First-principles data

Q: What does DFT (r2SCAN) give for CaRuRhB2 (I-4m2)?
A: The resistivity times mean free path along worst axis is 36.7 ×10⁻¹⁶ Ω m².

Q: What does r2SCAN+U+rVV10 shifted to the HSE06 gap give for ordered MnI<sub>0.5</sub>Br<sub>0.5</sub>Cl (R3m, rhombohedral)?
A: The onset of direct absorption at 1 per μm is 4.20 eV, the calculated onset above band gap is 1.22 eV, the onset of direct absorption at 10 per μm is 4.62 eV, the direct absorption at 589 nm is 0.00 per μm and the efficiency of an ideal solar cell 0.5 μm thick by direct absorption is 0.1 %.

Task: estimate the DFT (r2SCAN) result for AgCuF4 (C2/c).
Answer: nearest neighbours (Cu–F) 1.80 Å and nearest neighbours (Ag–F) 2.35 Å

Q: What does DFT (r2SCAN) give for Zr<sub>2</sub>Mo<sub>3</sub>Ir (P6<sub>3</sub>/mmc, hexagonal)?
A: The reflectance (450 nm) is 59 %, the reflectance (550 nm) is 57 %, the reflectance (633 nm) is 60 % and the reflectance (650 nm) is 61 %.

Task: estimate the r2SCAN+U result for Ni<sub>5</sub>FeO<sub>4</sub>(BO<sub>3</sub>)<sub>2</sub> (Pmc2<sub>1</sub>, orthorhombic).
Answer: energy of formation -1.71 eV per atom

Task: estimate the DFT (r2SCAN) result for Hf<sub>2</sub>Ni<sub>6</sub>Ga (P-3m1, trigonal).
Answer: quadrupole coupling size (Ni) 9.24 MHz, highest NQR line (Ni) 5.12 MHz, field gradient Vzz (Ga) -5.85 ×10²¹ V/m², field gradient's asymmetry (Ga) 0.00, quadrupole coupling size (Ga) 24.2 MHz and highest NQR line (Ga) 12.1 MHz

Q: What does r2SCAN+U give for K<sub>2</sub>Fe(AsO<sub>4</sub>)<sub>2</sub> (P-3, trigonal)?
A: The energy of formation is -1.62 eV per atom.

Q: What does DFT (r2SCAN) give for CaAg2Al (R-3m)?
A: The absorption of a small sphere in water (400 to 700 nm) is 42 μm²/μm³ and the absorption of a small sphere in water (700 to 1350 nm) is 4.1 μm²/μm³.

Task: estimate the DFT (r2SCAN) result for LaCoC<sub>2</sub> (Amm2, orthorhombic).
Answer: colour CIELAB (L*) 71, colour CIELAB (a*) -2, colour CIELAB (b*) 0.00 and colour CIELAB (C*) 2

Task: estimate the r2SCAN+U result for UTi<sub>2</sub>O<sub>6</sub> (C2/m, monoclinic).
Answer: electron mass (along b) 2.2 m_e, electron mass (at 19° from the normal to the bc plane) 5.1 m_e and electron mass (at 19° from c) 15 m_e

Q: What does DFT (r2SCAN) give for In<sub>4</sub>Ga<sub>5</sub> (I4/mmm, tetragonal)?
A: The width of hyperbolic range is 0.00 eV and the mean interband ε2 from 800 to 2500 nm is 67.

Task: estimate the DFT (r2SCAN) result for RuRh<sub>5</sub>Ga<sub>6</sub> (Immm, orthorhombic).
Answer: states at the Fermi level per eV per atom of its element (Ru 4d) 0.26, states at the Fermi level per eV per atom of its element (Rh 4d) 0.21, states at the Fermi level per eV per atom of its element (Ga 4s) 0.035 and states at the Fermi level per eV per atom of its element (Ga 4p) 0.066

Task: estimate the DFT (r2SCAN) result for Tc<sub>4</sub>Si<sub>7</sub> (P-4c2, tetragonal).
Answer: nearest neighbours (Tc–Si) 2.40 Å

Q: What does DFT (r2SCAN) give for YSc<sub>2</sub>Au<sub>4</sub>Si<sub>4</sub> (Immm, orthorhombic)?
A: The resistivity times mean free path along worst axis is 67.4 ×10⁻¹⁶ Ω m².

Q: What does DFT (r2SCAN) give for gallium trifluoride (Fd-3m, cubic)?
A: The electron density of states mass is 0.53 m_e, the effective density of conduction states at 300 K is 9.6e+18 per cm³, the distance to the next conduction band is 4.23 eV, the hole mass is 8.6 m_e, the hole density of states mass is 22 m_e and the effective density of valence states at 300 K is 2.6e+21 per cm³.

Q: What does DFT (r2SCAN) give for Na<sub>2</sub>Au<sub>2</sub>Si (C2/c, monoclinic)?
A: The volume is 21.4 Å³ per atom.

Task: estimate the DFT (r2SCAN) result for HfMoN (P4/nmm, tetragonal).
Answer: electrons per atom (filled shells, Hf 5d) 2.4, band centre from the Fermi level (filled shells, Hf 5d) -3.84 eV, electrons per atom (filled shells, Mo 4d) 5.1, band centre from the Fermi level (filled shells, Mo 4d) -2.36 eV, electrons per atom (filled shells, N 2p) 4.1 and band centre from the Fermi level (filled shells, N 2p) -5.15 eV

Task: estimate the DFT (r2SCAN) result for AuIrSe<sub>4</sub> (P2/m, monoclinic).
Answer: mean Bader basin volume (Au) 22.6 Å³, mean Bader basin volume (Ir) 17.6 Å³ and mean Bader basin volume (Se) 23.1 Å³

Task: estimate the r2SCAN+rVV10 result for C<sub>6</sub>H<sub>6</sub>N<sub>4</sub>O<sub>2</sub> (P-1, triclinic).
Answer: elastic constant (C44) 14.1 GPa, elastic constant (C55) 23.2 GPa, elastic constant (C66) 11.7 GPa, elastic constant (C14) 7.7 GPa, elastic constant (C15) 16.9 GPa and elastic constant (C16) 6.5 GPa

Task: estimate the DFT (r2SCAN) result for La<sub>4</sub>N<sub>3</sub>S (R-3m, rhombohedral).
Answer: field gradient Vzz (S) 0.76 ×10²¹ V/m², field gradient's asymmetry (S) 0.00, quadrupole coupling size (S) 1.27 MHz and highest NQR line (S) 0.634 MHz

Q: What does DFT (r2SCAN) give for Ba<sub>2</sub>Ni<sub>4</sub>Ga<sub>3</sub>Sn (P-4m2, tetragonal)?
A: The interband ε2 (0.5 eV) is 66, the interband ε2 (0.75 eV) is 52, the interband ε2 (1 eV) is 36, the interband ε2 (1.25 eV) is 27, the interband ε2 (1.5 eV) is 20 and the interband ε2 (2 eV) is 13.

Task: estimate the DFT (r2SCAN) result for Sc<sub>2</sub>Ni<sub>6</sub>P<sub>5</sub> (I4/mmm, tetragonal).
Answer: energy of formation -0.90 eV per atom

Q: What does DFT (r2SCAN) give for Zr<sub>3</sub>Ni<sub>8</sub>Au (P3m1, trigonal)?
A: The mean Bader charge (Zr) is 1.58 e, the mean Bader charge (Ni) is -0.49 e and the mean Bader charge (Au) is -0.83 e.

Q: What does r2SCAN+U give for CaWF<sub>6</sub> (R-3, rhombohedral)?
A: The hole mass (in the ab plane) is 29 m_e and the hole mass (along c) is 11 m_e.